* monoclinic Nb2MoTe6 (No. 12), sheet, 2 ML: r²SCAN+D3(BJ) cleavage energy 0.5 J m⁻²
* monoclinic Sn2Ge2S3Se5 (No. 6), sheet, 2 ML: r²SCAN+rVV10 cleavage energy 0.3 J m⁻²
* Bi2S2Te (R-3m), sheet, 2 layers: r²SCAN+rVV10 cleavage energy 0.3 J m⁻²
* rhombohedral Ga2SeS (No. 160), sheet, 1 layer thick: DFT (LDA) cleavage energy 0.1 J m⁻²
* monoclinic NbPtS2Se2 (No. 6), sheet, 3 ML: rVV10 cleavage energy 0.5 J m⁻²
* hexagonal PbO (No. 186), sheet, 4 ML: rVV10 cleavage energy 0.4 J m⁻²
* hexagonal ZrSeTe (No. 186), sheet, 1 layer thick: rVV10 cleavage energy 0.4 J m⁻²